Simulation summary

| Formula | Space group | System | Theory | Remark | Result |
|---|---|---|---|---|---|
| gaseous MoMeF⁻ | - | sextet, anion of: fluoro(methyl)molybdenum | r2SCAN-D4//ωB97X-D3(BJ) | a ground state's spin is unsure | ΔEel(sextet → quartet) 0.35 eV |
| reaction IrCp(CO)2(g) + 15/2 H2(g) → Ir(s) + 2 CO(g) + 5 CH4(g) | - | - | CCSD(T) with measured sublimation enthalpies | - | reaction enthalpy ΔH at T = 298 K -4.38 eV |
| a-SiO2 (4.1 OH/nm²) | - | reaction [C2H2O2]H* + RuO4 → [C2H2O2]ORuO2(OH)* at a full inhibitor layer of acetic acid (bound by AcOH + OH* → C2H3O2* + H2O; 3.4 per nm²), 1.45 nm² surface unit cell | r2SCAN+rVV10 | not checked against measurements; one patch of a glass that a learned potential made; the slab has a lower form | apparent activation energy relative to the separated reactants 0.78 eV; ETS − EIS, with the adsorbed state as initial state (IS) 1.38 eV; ΔE, separated reactants → adsorbed products -1.18 eV |
| gas-phase reaction NHNH → NHN + H | - | - | a collision-limit estimate on r2SCAN-D4//PBE0-D3(BJ) with Lindemann falloff | not checked against measurements | log₁₀ kub (s⁻¹), upper bound at T = 300 °C and p(N2) = 100 Pa -11.8 |
| O vacancy with added S near the amorphous HfO2/amorphous In3GaZn2O8 interface | - | 0.5 Å from interface 1 on the amorphous In3GaZn2O8 side | r2SCAN meta-GGA | one site in one model; a lower structure may be missing; not checked against measurements | passivation reaction energy (negative if exothermic) exchanging atoms with orthorhombic S8 (Fermi level at mid-gap of amorphous In3GaZn2O8) -0.10 eV; E_pass for H2S passivation with H2 evolution, negative if exothermic, EF = midgap of amorphous In3GaZn2O8 0.18 eV |
| polar orthorhombic HfO2 | Pca2_1 | As-on-Hf substitution | r2SCAN with HSE06 band edges | this method missed its lab check | highest stable defect charge state 1 e; lower limit of the stable charge states -1 e |
| gas-phase dissociative electron attachment e⁻ + SnMeF → SnMe⁻ + F | - | - | r2SCAN-D4//ωB97X-D3(BJ) | not checked against measurements | 0 K thermochemical threshold energy 4.07 eV |
| AlN(10-10) with all Al on-top sites singly occupied by NH2 and all N on-top sites by H | - | band of the bend of NH bonded to three Al (12 modes per cell), 0.9 nm² supercell | r2SCAN+rVV10 | - | intensity-weighted mean harmonic frequency 958 cm-1; harmonic band position after H → D exchange 708 cm-1 |
| Fe adatom on a free-standing 1H-WSe2 monolayer with a nearest-neighbour Se divacancy in the top layer | - | in its adsorbed configuration, reached from the upper face | r2SCAN+rVV10 | - | Bader charge of Fe 0.29 e; Hirshfeld spin population of Fe, N↑ − N↓ 2.81 μ_B; total spin magnetic moment 2 μ_B; nearest-neighbor Fe–W distance 2.43 Å; nearest-neighbor Fe–Se distance 2.71 Å |
| gas-phase dissociative ionization e⁻ + AlMe2(OtBu) → AlMe(OtBu)⁺ + CH3 + 2 e⁻ | - | - | r2SCAN-D4//ωB97X-D3(BJ) | not checked against measurements | 0 K thermochemical threshold energy 9.55 eV |
| fluorinated monoclinic ZrO2(-111), with 18.0 F per nm² | - | etch step *ZrF5 + *O + HF(g) + H2O(g) → *ZrF5-F + *O-H + H2O(g) (HF splitting its H-F bond over ZrF5 and O, with H2O as the proton's relay), 1.33 nm² cell | r2SCAN+rVV10 | not checked against measurements; other bonds change too; the product is barely a minimum; the product isn't quite the equation's; the surface is metastable, as it has a lower form | energy change from the separated reactants to the products as adsorbed, desorption not included -0.90 eV; desorption energy of the volatile product 0.89 eV |
| *MoF5 + *Zn → *MoF4 + *ZnF on Mo(110) | - | - | rev-vdW-DF2 | this method missed its lab check; only an estimate, as no saddle converged | activation energy relative to the separately adsorbed reactants 0.38 eV |
| bare Ru(0001) surface | - | reaction [C5H6O2]H* + Hf(OtBu)4 → [C5H6O2]Hf(OtBu)3* + tBuOH (Hf(OtBu)4 = tetrakis(tert-butoxo)hafnium) at a full inhibitor layer of acetylacetone (enol) (bound by Hacac → C5H7O2* + ½ H2; 2.5 per nm²), less one molecule per cell,, in-plane cell area 1.57 nm², pressure of the gas 10 Pa | transition-state theory on r2SCAN+rVV10 | not checked against measurements; an unconfirmed saddle; the separated products may be too high; with estimated vibrations | log₁₀ of the net reaction rate per surface site (s⁻¹) at 150 °C, side reactions ignored 1.5; log₁₀ of the net reaction rate per surface site (s⁻¹) at 250 °C, side reactions ignored 0.2; log₁₀ of the net reaction rate per surface site (s⁻¹) at 350 °C, side reactions ignored -0.6 |
| bcc Mo(110) / Si-terminated fluorite CoSi2(111) junction | - | bottom-to-top order, 12:7 surface-cell match, maximum strain 1.7%, 24° twist between close-packed rows of successive crystals | r2SCAN meta-GGA | an idealized interface | interlayer distance, lower Mo to upper CoSi2 2.06 Å; shortest Mo–Si bond across the interface of lower Mo and upper CoSi2 2.39 Å; shortest Mo–Co bond across the interface of lower Mo and upper CoSi2 2.76 Å |
| fluorine incorporated in place of oxygen in the amorphous Ga2O3 network | - | site: O, original coordination: 3 Ga (1.83, 1.90, 1.93 Å), Fermi level: CBM, reference states: ½F2 and ½O2 | DD-PBE0 | a learned potential made the glass; not checked against measurements; one site in one model | charged-state formation energy (q = +1) 1.14 eV |
| gas-phase reaction SnH3(iPr) → SnH2 + C3H8 | - | - | PBE0-D3(BJ) | not checked against measurements | ΔH_rxn at 298 K 54.4 kJ/mol; reaction entropy at 298 K and 1 bar 145 J/(mol K) |